At the r2SCAN level, an In atom (bonded to 5 O at 2.11 to 2.26 Å) in amorphous mixed oxide of indium, gallium and zinc in the atomic proportions 2:1:2 (sample 5, generated by quenching, no defect introduced) (remark: such values missed their lab check, which had only other elements; a learned potential made the glass) shows a nuclear quadrupole interaction constant C_Q(¹¹⁵In) of 247 MHz and a quadrupolar asymmetry parameter η<sub>Q</sub> of 0.57.

At the HSE06 on r²SCAN geometries level, an In atom (bonded to 5 O at 2.03 to 2.47 Å) in amorphous mixed oxide of indium, gallium and zinc in the atomic proportions 4:1:1 (sample 6, generated by quenching, no defect introduced) (remark: such values missed their lab check, which had only other elements; a learned potential made the glass) shows a nuclear quadrupole interaction constant C_Q(¹¹⁵In) of -425 MHz.

At the LAK on r²SCAN geometries level, an In atom (bonded to 5 O; 3.17 Å from the defect) at interstitial H (charge -1; as a hydroxyl; nearest metals In at 2.6 Å, In at 2.8 Å, In at 2.8 Å, In at 2.8 Å and In at 3.2 Å) in a-InZnO (In:Zn = 2:1) (remark: such values missed their lab check, which had only other elements; a learned potential made the glass; it may ionize in a larger cell; metals trap two of the electrons, and in HSE06 such forms are almost never as stable as charge +1; includes a lasting rearrangement of the glass) shows a nuclear quadrupole interaction constant C_Q(¹¹⁵In) of 168 MHz.

According to HSE06 on r²SCAN geometries, an In atom (bonded to 5 O at 2.00 to 2.26 Å) in amorphous In<sub>2</sub>O<sub>3</sub> (sample 6, generated by quenching, no defect introduced) (remark: such values missed their lab check, which had only other elements; a learned potential made the glass) has a nuclear quadrupole interaction constant C_Q(¹¹⁵In) of 242 MHz.